formula; space group; theory; result
Lu2Ti2O7; C2/m; r²SCAN; "rms displacement at 298 K (O, a) 0.091 Å; rms displacement at 298 K (O, b) 0.108 Å; rms displacement at 298 K (O, c) 0.102 Å"
BaSrMgSbP; Cmc2_1; r2SCAN+rVV10; "rms displacement at 298 K (Mg, a) 0.099 Å; rms displacement at 298 K (Mg, b) 0.104 Å; rms displacement at 298 K (Mg, c) 0.113 Å; rms displacement at 298 K (Sb, a) 0.092 Å; rms displacement at 298 K (Sb, b) 0.101 Å; rms displacement at 298 K (Sb, c) 0.096 Å"
Mg2CoTa2O8; C2/c; r2SCAN+U; "rms displacement at 298 K (Ta, a) 0.061 Å; rms displacement at 298 K (Ta, b) 0.061 Å; rms displacement at 298 K (Ta, c) 0.058 Å; rms displacement at 298 K (O, a) 0.079 Å; rms displacement at 298 K (O, b) 0.076 Å; rms displacement at 298 K (O, c) 0.074 Å"
LaZnPO; R-3m; r²SCAN; "rms displacement at 298 K (La, c) 0.072 Å; rms displacement at 298 K (La, perpendicular to c) 0.069 Å; rms displacement at 298 K (Zn, c) 0.097 Å; rms displacement at 298 K (Zn, perpendicular to c) 0.093 Å; rms displacement at 298 K (P, c) 0.079 Å; rms displacement at 298 K (P, perpendicular to c) 0.078 Å"
Ba2VN3; Cmce; r²SCAN; "rms displacement at 298 K (N, a) 0.110 Å; rms displacement at 298 K (N, b) 0.107 Å; rms displacement at 298 K (N, c) 0.090 Å"
RbLaSeS; R3m; r2SCAN+rVV10; "rms displacement at 298 K (S, c) 0.107 Å; rms displacement at 298 K (S, perpendicular to c) 0.103 Å"
K2MnF5·H2O; P2_1/m; r2SCAN+U; "rms displacement at 298 K (K, a) 0.151 Å; rms displacement at 298 K (K, b) 0.146 Å; rms displacement at 298 K (K, c) 0.179 Å; rms displacement at 298 K (Mn, a) 0.122 Å; rms displacement at 298 K (Mn, b) 0.091 Å; rms displacement at 298 K (Mn, c) 0.132 Å"
Zn3Mo2O9; P2_1/m; r²SCAN; "rms displacement at 298 K (Zn, a) 0.106 Å; rms displacement at 298 K (Zn, b) 0.098 Å; rms displacement at 298 K (Zn, c) 0.105 Å; rms displacement at 298 K (Mo, a) 0.091 Å; rms displacement at 298 K (Mo, b) 0.084 Å; rms displacement at 298 K (Mo, c) 0.091 Å"
AgCuAl2Te4; I-4; r2SCAN+rVV10; "rms displacement at 298 K (Te, c) 0.112 Å; rms displacement at 298 K (Te, perpendicular to c) 0.110 Å"
MgZn2Te3; Cc; r2SCAN+rVV10; "rms displacement at 298 K (Mg, a) 0.132 Å; rms displacement at 298 K (Mg, b) 0.132 Å; rms displacement at 298 K (Mg, c) 0.136 Å; rms displacement at 298 K (Zn, a) 0.130 Å; rms displacement at 298 K (Zn, b) 0.130 Å; rms displacement at 298 K (Zn, c) 0.131 Å"
RbNbF6; R-3; r²SCAN; "rms displacement at 298 K (Rb, c) 0.174 Å; rms displacement at 298 K (Rb, perpendicular to c) 0.168 Å; rms displacement at 298 K (Nb, c) 0.151 Å; rms displacement at 298 K (Nb, perpendicular to c) 0.136 Å; rms displacement at 298 K (F, c) 0.212 Å; rms displacement at 298 K (F, perpendicular to c) 0.185 Å"
Mn2FeNbO6; R3; r2SCAN+U; "rms displacement at 298 K (O, c) 0.086 Å; rms displacement at 298 K (O, perpendicular to c) 0.077 Å"
K4P2O6·4H2O; Cc; r²SCAN; "rms displacement at 298 K (K, a) 0.156 Å; rms displacement at 298 K (K, b) 0.144 Å; rms displacement at 298 K (K, c) 0.155 Å; rms displacement at 298 K (H, a) 0.183 Å; rms displacement at 298 K (H, b) 0.185 Å; rms displacement at 298 K (H, c) 0.185 Å"
Hf3Ni4Sb2As2; I-42m; r²SCAN; "rms displacement at 298 K (Hf, c) 0.065 Å; rms displacement at 298 K (Hf, perpendicular to c) 0.062 Å; rms displacement at 298 K (Ni, c) 0.072 Å; rms displacement at 298 K (Ni, perpendicular to c) 0.071 Å; rms displacement at 298 K (Sb, c) 0.071 Å; rms displacement at 298 K (Sb, perpendicular to c) 0.060 Å"
Ga2V4O9; C2/c; r2SCAN+U; "rms displacement at 298 K (O, a) 0.068 Å; rms displacement at 298 K (O, b) 0.067 Å; rms displacement at 298 K (O, c) 0.073 Å"
La2OS2; Cmc2_1; r²SCAN; "rms displacement at 298 K (La, a) 0.072 Å; rms displacement at 298 K (La, b) 0.088 Å; rms displacement at 298 K (La, c) 0.087 Å; rms displacement at 298 K (O, a) 0.079 Å; rms displacement at 298 K (O, b) 0.103 Å; rms displacement at 298 K (O, c) 0.111 Å"
CaVOSe2; C2/m; r²SCAN; "rms displacement at 298 K (O, a) 0.074 Å; rms displacement at 298 K (O, b) 0.090 Å; rms displacement at 298 K (O, c) 0.092 Å; rms displacement at 298 K (Se, a) 0.091 Å; rms displacement at 298 K (Se, b) 0.086 Å; rms displacement at 298 K (Se, c) 0.090 Å"
CaLaAl3O7; Cmm2; r²SCAN; "rms displacement at 298 K (Al, a) 0.070 Å; rms displacement at 298 K (Al, b) 0.070 Å; rms displacement at 298 K (Al, c) 0.070 Å; rms displacement at 298 K (O, a) 0.102 Å; rms displacement at 298 K (O, b) 0.104 Å; rms displacement at 298 K (O, c) 0.084 Å"
BaPr2ZnO5; I4/mcm; r²SCAN; "rms displacement at 298 K (Ba, c) 0.085 Å; rms displacement at 298 K (Ba, perpendicular to c) 0.089 Å; rms displacement at 298 K (Pr, c) 0.071 Å; rms displacement at 298 K (Pr, perpendicular to c) 0.063 Å; rms displacement at 298 K (Zn, c) 0.058 Å; rms displacement at 298 K (Zn, perpendicular to c) 0.078 Å"
Ca2NbN3; Cmc2_1; r²SCAN; "rms displacement at 298 K (N, a) 0.085 Å; rms displacement at 298 K (N, b) 0.082 Å; rms displacement at 298 K (N, c) 0.092 Å"
T′-La4Ni3O8; -; r2SCAN+U; "rms displacement at 298 K (La, c) 0.069 Å; rms displacement at 298 K (La, perpendicular to c) 0.074 Å; rms displacement at 298 K (Ni, c) 0.123 Å; rms displacement at 298 K (Ni, perpendicular to c) 0.063 Å; rms displacement at 298 K (O, c) 0.099 Å; rms displacement at 298 K (O, perpendicular to c) 0.079 Å"
Li2MgBr4; Cmmm; r²SCAN; "rms displacement at 298 K (Br, a) 0.130 Å; rms displacement at 298 K (Br, b) 0.127 Å; rms displacement at 298 K (Br, c) 0.125 Å"
PtSnS; Pca21; r²SCAN; "rms displacement at 298 K (S, a) 0.070 Å; rms displacement at 298 K (S, b) 0.069 Å; rms displacement at 298 K (S, c) 0.071 Å"
CaMg6NiO8; P4/mmm; r2SCAN+U; "rms displacement at 298 K (O, c) 0.068 Å; rms displacement at 298 K (O, perpendicular to c) 0.069 Å"